Simulation summary

r2SCAN run on Li2ZrN2 [P-3m1] finished: optical permittivity ε_opt = 6.81, min. optical phonon freq. (Γ point) = 199 1/cm, top of the phonon spectrum at Γ with the LO–TO correction applied = 693 1/cm, mean polar phonon frequency = 220 1/cm
HSE06 run on LiSbO3 [Pnna, no. 52] finished: optical permittivity ε_opt = 3.40, min. optical phonon freq. (Γ point) = 79 1/cm, top of the phonon spectrum at Γ with the LO–TO correction applied = 812 1/cm
r2SCANh run on M-LiTa3O8 finished: optical permittivity ε_opt = 4.50, min. optical phonon freq. (Γ point) = 64 1/cm, top of the phonon spectrum at Γ with the LO–TO correction applied = 927 1/cm
r2SCANh run on Tb2MgTiO6 [P2_1/c, no. 14] finished: optical permittivity ε_opt = 4.30, min. optical phonon freq. (Γ point) = 86 1/cm, top of the phonon spectrum at Γ with the LO–TO correction applied = 718 1/cm
r2SCANh run on Ti3GeO8 [Cmmm] finished: optical permittivity ε_opt = 5.73, min. optical phonon freq. (Γ point) = -93 1/cm, top of the phonon spectrum at Γ with the LO–TO correction applied = 836 1/cm
r2SCANh run on cubic BaSnO3 [Pm-3m, no. 221] finished: optical permittivity ε_opt = 4.10, min. optical phonon freq. (Γ point) = 134 1/cm, top of the phonon spectrum at Γ with the LO–TO correction applied = 725 1/cm [experimental value: electronic permittivity = 3.3 (single crystal, 298 K, flux-grown)]
r2SCANh run on Li2CdTiO4 [I-42m, no. 121] finished: optical permittivity ε_opt = 3.49, min. optical phonon freq. (Γ point) = 125 1/cm, top of the phonon spectrum at Γ with the LO–TO correction applied = 837 1/cm
r2SCAN run on Ba3Hf2O7 [I4/mmm] finished: optical permittivity ε_opt = 4.16, min. optical phonon freq. (Γ point) = 64 1/cm, top of the phonon spectrum at Γ with the LO–TO correction applied = 685 1/cm, mean polar phonon frequency = 150 1/cm, smallest principal static dielectric constant = 21.6
r2SCANh run on ordered Mg0.5Zn0.5S [Pna2_1, no. 33] finished: optical permittivity ε_opt = 4.32, min. optical phonon freq. (Γ point) = 76 1/cm, top of the phonon spectrum at Γ with the LO–TO correction applied = 410 1/cm
HSE06 run on ZrSnO4 [Cmmm, no. 65] finished: optical permittivity ε_opt = 4.07, min. optical phonon freq. (Γ point) = 134 1/cm, top of the phonon spectrum at Γ with the LO–TO correction applied = 775 1/cm
r2SCAN run on CdS2O3·2H2O [P2_1/c, no. 14] finished: optical permittivity ε_opt = 3.01
HSE06, on the structure from r2SCAN+U run on MgV2O5 [Cmcm, no. 63] finished: optical permittivity ε_opt = 3.40
r2SCAN run on KCu2TaSe4 [Ama2] finished: optical permittivity ε_opt = 5.57
HSE06 run on Mg6GeO8 [Fm-3m, no. 225] finished: optical permittivity ε_opt = 2.94, min. optical phonon freq. (Γ point) = 207 1/cm, top of the phonon spectrum at Γ with the LO–TO correction applied = 728 1/cm
HSEsol run on stannite-type Cu2CdSiTe4 finished: optical permittivity ε_opt = 9.18, min. optical phonon freq. (Γ point) = 46 1/cm, top of the phonon spectrum at Γ with the LO–TO correction applied = 383 1/cm
r2SCANh run on RbBa2Ta3O10 [P4/mmm, no. 123] finished: optical permittivity ε_opt = 3.81, min. optical phonon freq. (Γ point) = 35 1/cm, top of the phonon spectrum at Γ with the LO–TO correction applied = 967 1/cm